B3LYP-D4/C-PCM with 12 explicit outer waters gives aqueous [Ni(C2H8N2)(H2O)4]²⁺ (octahedral, triplet, ligand bound by 2 amine N; ligand, in any protonation state: ethylenediamine) a mean bond length from Ni to the ligand's amine N of 2.091 Å, a mean bond length from Ni to water of 2.136 Å, a number of hydrogen bonds donated to the outer waters of 9 and a number of hydrogen bonds accepted from the outer waters of 3.

B3LYP-D4/C-PCM with 12 explicit outer waters gives aqueous [Ni(C3H5NO2S)(H2O)3] (octahedral, triplet, ligand bound by 1 amine N, 1 carboxyl O and 1 thiol S; ligand, in any protonation state: L-cysteinate) a mean bond length from Ni to the ligand's amine N of 2.077 Å, a mean bond length from Ni to the ligand's carboxyl O of 2.156 Å, a mean bond length from Ni to the ligand's thiol S of 2.441 Å, a mean bond length from Ni to water of 2.146 Å, a number of hydrogen bonds donated to the outer waters of 8 and a number of hydrogen bonds accepted from the outer waters of 7.